Calculated properties

bare tungsten(110), reaction Ru(tmm)(CO)3 → C7H5O3Ru* + H* (by C-H scission; Ru(tmm)(CO)3 = tricarbonyl(trimethylenemethane)ruthenium) at a full inhibitor layer of butanal (bound by butanal → C4H7O* + ½ H2; 4.0 per nm²), less one molecule per cell,, supercell area of 1.48 nm² by r2SCAN+rVV10 (remark: the inhibitors move aside, over an unknown barrier) → reacting C-H distance at the transition state 1.57 Å, reacting H-W distance at the transition state 1.78 Å, reacting C-W distance at the transition state 2.25 Å